Calculated properties

The band of the symmetric N-C stretch of CH3 bonded to N (the lower in wavenumber of 2 such; one mode per cell) at the reacting site after the step Hf-O-H* + SiH(NMe2)3 → Hf-O-SiH(NMe2)2* + HNMe2 (earlier: HfCl4 binds at O-H and loses Cl as HCl, then H2O replaces the grafted group's Cl with OH, releasing HCl (three times)) on SiO2(101) (α-cristobalite, 4.9 single silanols/nm²) (1.6 nm² surface cell) was studied in DFT (PBEsol) (remark: the product may have lower forms), where its average interatomic distance in the bonds that stretch equals 1.469 Å.

A surface Al atom (bonded to 3 N, and to N of the adsorbate; level with the adsorbate-free surface's top heavy atom) beside reacted SiMe3(NHSiMe3) (split into C5H16NSi2 (on Al and N) and CH3 (on Al)) on bare AlN(10-10) (coverage 0.59 per nm²) was studied in PBEsol ΔSCF on r2SCAN+rVV10 geometries (remark: its lab check passed, but had no case like this; its calibration, in a metal, may not carry over; other products may be lower), where its Al 2p3/2 core-level binding energy (CLBE, from the surface's pre-adsorption vacuum level, aligned to one measured peak) equals 77.76 eV.